Simulation summary

According to rev-vdW-DF2//r2SCAN+rVV10, the reaction O-SiHMe(OEt)* + O3 → O-SiH(OEt)(OOOMe)* (oxidant's insertion; following O-H* + SiHMe(OEt)2 → O-SiHMe(OEt)* + EtOH; the grafted Si is bonded to one O of the surface) on α-cristobalite SiO2(101) with 4.9 single silanols per nm² (1.63 nm² cell) (remark: not checked against measurements; a lower path may exist; one determinant describes ozone poorly) has an energy barrier measured from the adsorbed state of 0.81 eV, a transition state energy with respect to the isolated reactants of 0.59 eV, an Ea,rev of 3.21 eV and an effective energy barrier (largest climb from any state to any later state on the path) of 0.81 eV.